* NbBiCl [No. 156]: r2SCAN electronic density of states near the Fermi level (within about 0.2 eV) 0.532 states/eV per atom, Fermi velocity averaged over the Fermi surface 4.535 10⁵ m/s